{"formula": "AlLi₂NdO₄", "sg": "I4̄2m", "xc": "HSE06", "crystallographic density Dx [g cm⁻³]": 4.80, "energy above the convex hull of competing phases [meV/atom]": 27}
{"formula": "Ni₇Pt₄₈Y₂Zn₇(111) surface", "sg": "Fm3̄m", "xc": "r2SCAN", "r²SCAN adsorption energy E_ads of molecularly adsorbed H₂O [eV]": -1.05}
{"formula": "Li3Ba3Lu2BiO9", "sg": "C2221", "xc": "r2SCAN", "G-modulus [GPa]": 46, "tensile modulus [GPa]": 119}
{"formula": "trizinc tellurate", "sg": "R3̄", "xc": "HSE06", "calculated band gap [eV]": 3.33}
{"formula": "chromium monoarsenide(202̄1) surface", "sg": "P6₃/mmc", "xc": "r2SCAN", "γ_surf [J/m²]": 1.47}
{"formula": "AlBNiO₄(010) surface", "sg": "Pnma", "xc": "r²SCAN+U", "valence band maximum below the vacuum level [eV]": 5.35}
{"formula": "GeTiY", "sg": "P4/nmm", "xc": "r2SCAN", "magnetic moment per atom [μ_B/atom]": 0.16}
{"formula": "In₂O₃Ti", "sg": "Pnma", "xc": "r2SCAN", "compression modulus [GPa]": 35}